Within r²SCAN+rVV10, initially bare β-Si3N4(10-10), after adsorbing 4.5 HF per nm² (1.32 nm² cell) (remark: a rebuilt layer, which a real surface needn't reach; from a provisional projection) is found to have a mean ICOHP of the intact back bonds to N before the modification (surface Si bonded to 1 F of the added atoms) of -9.27 eV and a mean ICOHP of the intact back bonds to N after the modification (surface Si bonded to 1 F of the added atoms) of -8.35 eV.